HfTi5Pt6 (Cmmm) by DFT-r2SCAN -> NN Ti–Ti separation 2.70 Å, closest Ti–Pt contact distance 2.75 Å, closest Hf–Pt contact distance 2.82 Å
cesium rubidium gallium iodide (CsRbGa$_2$I$_8$) (#148) by r²SCAN+rVV10 -> closest Ga–I contact distance 2.55 Å, closest Rb–I contact distance 3.65 Å, closest Cs–I contact distance 4.00 Å
cesium thallium iron iodide (CsTlFe$_2$I$_8$) (#147) by r²SCAN+U+rVV10 -> closest Fe–I contact distance 2.55 Å, closest Tl–I contact distance 3.39 Å, closest Cs–I contact distance 4.26 Å
scandium niobium tin carbide (ScNbSnC) (#187) by DFT-r2SCAN -> closest Nb–C contact distance 2.22 Å, closest Sc–C contact distance 2.26 Å, closest Nb–Sn contact distance 2.97 Å, closest Sc–Sn contact distance 3.11 Å
Mg2Rh3Bi (P-3m1) by DFT-r2SCAN -> closest Mg–Rh contact distance 2.66 Å, closest Rh–Bi contact distance 2.75 Å
Cu3AsSe4 (Pmn21) by DFT-r2SCAN -> closest Cu–Se contact distance 2.37 Å, closest As–Se contact distance 2.41 Å
thulium palladium germanide (Tm$_3$Pd$_4$Ge$_4$) (#71) by DFT-r2SCAN -> closest Pd–Ge contact distance 2.54 Å, closest Tm–Ge contact distance 2.97 Å
ZnCuLa$_2$As$_2$O$_2$ (#115) by DFT-r2SCAN -> closest La–O contact distance 2.37 Å, closest Cu–As contact distance 2.51 Å, closest Zn–As contact distance 2.51 Å